Computed values

mBEEF run on Ga₄NPAs₂ (space group P4̄2m) finished: volume per atom = 19.0 Å3/atom
HSE06 hybrid DFT run on ZrTiNiSi₃ (space group Amm2) finished: wavenumber of the lowest-lying optical phonon at the Brillouin zone centre (negative if imaginary) = 56.33 cm⁻¹
DFT (PBEsol) run on Ni₄Al₃Ge (space group Im3̄m) finished: ΔH_f = -0.56 eV/atom
mTASK run on BaSr₂Bi₂ (space group P3̄m1) finished: effective mass of electrons = 0.71 mₑ
HSE06 hybrid DFT run on Ge₃Si (space group R3m), +2% (0001) biaxial strain, out-of-plane dimension fixed finished: calculated E_g = 0.69 eV
SevenNet-l3i5 (machine-learned potential) run on Ge₉C (space group R3m), lattice parameters set to Si₉C values (remark: without LO-TO splitting) finished: top zone-centre optical mode = 567 cm⁻¹
HSE06 hybrid DFT run on Sn2OFBr (space group Cmme), +1.8% shear strain between [010] and [001] finished: calculated E_g = 2.44 eV
DFT (PBEsol) run on TiRu₃Al₂ (space group Cmmm) finished: volume per atom = 13.5 Å3/atom